Crystal, System, Method, Remark, Stable charge q between the valence and conduction band edges of a-In₃GaZn₂O₈ [e]
an O vacancy near the interface of amorphous Al2O3 on amorphous In3GaZn2O8, "2.3 Å into the amorphous In3GaZn2O8 from interface 1, at a site bonded to 2 Ga + 1 Zn", HSE06, one site in one model; shallow levels aren't counted; includes a wider rearrangement of the stack; a lower structure may be missing, 2
O vacancy near the amorphous HfO₂/amorphous In₃GaZn₂O₈ interface, "within non-crystalline In₃GaZn₂O₈, 1.2 Å from interface no. 1", r2SCAN, one site in one model; shallow levels aren't counted; the defect moves or rebonds away from this site; a lower structure may be missing, 2